Simulation summary

HgPtCl₆ [C2/m, #12], two-dimensional (2D) nanosheet, 1-layer-thick film by PET-OMat-S+D3(BJ) (machine-learned potential) → formation energy -0.66 eV/atom
ordered TaPtSi₀.₂₅Ge₀.₇₅ [Cm, #8] by r²SCAN+SOC → formation energy -0.40 eV/atom
HfWSi₂C₄ [P3m1, #156] by DFT (r2SCAN) → formation energy 0.01 eV/atom
Y₈O₃N₃ [C222, #21] by MACE-MPA-0 (machine-learned potential) → formation energy -2.01 eV/atom
ScPdSn [P-62m, #189] by MS2 → formation energy -0.94 eV/atom
HfAuAl [P-62m, #189] by DFT (r2SCAN) → formation energy -0.63 eV/atom
ordered In₀.₆Al₀.₁Ga₀.₃P [Pm, #6] by SOGGA → formation energy -0.22 eV/atom
Ca₆CuPtAu [P312, #149] by r²SCAN+rVV10 (remark: doubtful: it includes the strain energy of another functional's geometry) → formation energy -0.40 eV/atom
Sc₃Si₅ [P-62m, #189] by DFT (r2SCAN) → formation energy -0.63 eV/atom; vs lab value: Sc3Si5 (AlB2 type, P6/mmm): formation enthalpy = -569 kJ/mol, or -0.737 eV/atom (298 K)
Zn₆TeS₅ [P31m, #157] by DFT (r2SCAN) → formation energy -0.88 eV/atom
MnPd₃Pt₂ [C2, #5] by r²SCAN+rVV10 (remark: not the ground state) → formation energy -0.31 eV/atom
TaW₇ [Pm-3, #200] by revTPSS (remark: doubtful: it includes the strain energy of another functional's geometry) → formation energy 0.12 eV/atom
ordered Sn₀.₅Ge₀.₅S₀.₅Se₁.₅ [P3m1, #156] by HSE06+D3(BJ) → formation energy -0.33 eV/atom
Ga₄Al₂PSb₃As₂ [P1, #1] by MS2 (remark: doubtful: it includes the strain energy of another functional's geometry) → formation energy -0.26 eV/atom
ZrPd₄Zn₅ [P4/mmm, #123] by DFT (r2SCAN) → formation energy -0.53 eV/atom
ordered Cd₀.₂₅Zn₀.₇₅S₀.₇₅Te₀.₂₅ [Cm, #8] by BEEF-vdW (remark: doubtful: it includes the strain energy of another functional's geometry) → formation energy -0.64 eV/atom
Sr₂CaSe₃ [Cmcm, #63] by DFT (r2SCAN) → formation energy -2.21 eV/atom
Hf₂BC₃ [Imm2, #44] by DFT (r2SCAN) → formation energy -0.18 eV/atom
Cu₃VSeS₃ [R3m, #160] by DFT (PBEsol) → formation energy -0.60 eV/atom
CdHgZnSe₃ [Cm, #8] by r²SCAN+SOC (remark: doubtful: it includes the strain energy of another functional's geometry) → formation energy -0.62 eV/atom
BaSr₂Zn [P4mm, #99] by hybrid DFT (HSE06) (remark: doubtful: it includes the strain energy of another functional's geometry) → formation energy -0.08 eV/atom
SrLaAgSe3 [P21/m] by vdW-DF3-opt2 (remark: doubtful: it includes the strain energy of another functional's geometry) → formation energy -1.60 eV/atom
HfSc₂Pt₂Ag₃ [Amm2, #38] by MACE-MPA-0 (machine-learned potential) → formation energy -0.66 eV/atom
NbNi₅ [F-43m, #216] by DFT (LDA) → formation energy -0.23 eV/atom